Calculated properties

When SiHI2_ad → SiHI_ad + I_ad on RhSi(011) (MnP-type, Si-terminated, axes b < a < c) is calculated with rev-vdW-DF2 (remark: this method missed its lab check), the activation barrier from the adsorbed reactant is 0.02 eV.